{"compound": "monoclinic RhScO3(001) slab", "space_group": "#14", "system": "top layer a half layer of O, then Sc, Sc, 2 O, 2 O, 4 Rh, 2 O, 2 O, Sc, Sc and 4 O", "method": "r²SCAN", "filled surface states above valence top [eV]": 0.35, "empty surface states below conduction bottom [eV]": 0.98, "tensile surface stress averaged over directions [N/m]": 0.0}
{"compound": "orthorhombic RbF·H2O(101) slab", "space_group": "#62", "system": "top layer RbO2, then 2 H", "method": "r²SCAN", "filled surface states above valence top [eV]": 0.22, "empty surface states below conduction bottom [eV]": 0.10, "tensile surface stress averaged over directions [N/m]": 0.3}
{"compound": "orthorhombic FeMgF4(010) slab", "space_group": "#65", "system": "top layer F, then MgFeF2", "method": "r2SCAN+U", "filled surface states above valence top [eV]": 0.64, "tensile surface stress averaged over directions [N/m]": -0.1}
{"compound": "rhombohedral ScLa3O6(21-34) slab", "space_group": "#148", "system": "top layer LaO, then LaO and O", "method": "r²SCAN", "filled surface states above valence top [eV]": 0.44, "empty surface states below conduction bottom [eV]": 1.04, "tensile surface stress averaged over directions [N/m]": 0.2}
{"compound": "MgTe", "space_group": "F-43m", "system": "(210) surface, ending in half a plane of Mg over Te", "method": "r2SCAN+rVV10", "filled surface states above valence top [eV]": 1.71, "tensile surface stress averaged over directions [N/m]": -0.1}
{"compound": "orthorhombic CrYbO3(100) slab", "space_group": "#62", "system": "top layer 2 O, then Yb", "method": "r²SCAN", "filled surface states above valence top [eV]": 0.14, "tensile surface stress averaged over directions [N/m]": 0.3}
{"compound": "monoclinic WCaF5(11-1) slab", "space_group": "#15", "system": "top layer a half layer of W, then 2 F", "method": "r2SCAN+U", "filled surface states above valence top [eV]": 0.21, "empty surface states below conduction bottom [eV]": 1.79, "tensile surface stress averaged over directions [N/m]": 0.3}
{"compound": "Cr2XeF10", "space_group": "P-1", "system": "(001) surface, ending in F over CrF, F, F, Xe and F", "method": "r2SCAN+U+rVV10", "filled surface states above valence top [eV]": 0.17, "tensile surface stress averaged over directions [N/m]": 0.3}
{"compound": "hexagonal W2Rb3Cl9(10-11) slab", "space_group": "#194", "system": "top layer Cl, then Rb", "method": "r2SCAN+U+rVV10", "filled surface states above valence top [eV]": 0.32, "empty surface states below conduction bottom [eV]": 0.24, "tensile surface stress averaged over directions [N/m]": -0.1}
{"compound": "Ba3S4I2", "space_group": "C2/c", "system": "(110) surface, ending in I over S", "method": "r2SCAN+rVV10", "filled surface states above valence top [eV]": 0.62, "empty surface states below conduction bottom [eV]": 0.27, "tensile surface stress averaged over directions [N/m]": 0.3}
{"compound": "tetragonal MnSrAsF(102) slab", "space_group": "#129", "system": "top layer MnF, then As", "method": "r²SCAN", "filled surface states above valence top [eV]": 0.18, "tensile surface stress averaged over directions [N/m]": 0.7}
{"compound": "kukharenkoite-(La) (Ba2LaC3O9F)", "system": "(001) surface plane, top layer O, then C", "method": "r²SCAN", "filled surface states above valence top [eV]": 0.57, "tensile surface stress averaged over directions [N/m]": -0.2}
{"compound": "alpha-Ta2SrO6(100) slab", "system": "top layer 2 O, then Sr", "method": "r²SCAN", "filled surface states above valence top [eV]": 0.63, "tensile surface stress averaged over directions [N/m]": -1.2}
{"compound": "orthorhombic ordered Hf0.5Zr0.5O2(100) slab", "space_group": "#65", "system": "top layer O, then HfZrO2", "method": "r²SCAN", "filled surface states above valence top [eV]": 0.17, "empty surface states below conduction bottom [eV]": 0.24, "tensile surface stress averaged over directions [N/m]": 1.2}
{"compound": "rhombohedral Sr6ScGaB6O18(31-42) slab", "space_group": "#148", "system": "top layer SrO (out of Sr2B3O4), then a half layer of O, a half layer of O, SrB3O3 (out of Sr2B3O4) and SrO", "method": "r²SCAN", "filled surface states above valence top [eV]": 1.15, "empty surface states below conduction bottom [eV]": 0.67, "tensile surface stress averaged over directions [N/m]": 0.2}
{"compound": "NASICON-type AgTi2P3O12(10-14) slab", "system": "top layer O, then TiO", "method": "r²SCAN", "filled surface states above valence top [eV]": 0.42, "empty surface states below conduction bottom [eV]": 0.12, "tensile surface stress averaged over directions [N/m]": 0.4}